{"compound": "monoclinic ZrO₂", "space_group": "P2₁/c", "system": "Al_Zr-La_Zr complex, charge -2, atom: Zr with 7 O at 2.07 to 2.33 Å, 3.3 Å from the defect", "method": "PBEsol ΔSCF on r²SCAN geometries", "remark": "such values missed their lab check, which had only other elements", "Zr 3d core-level binding energy shift from the defect-free crystal [eV]": -0.65}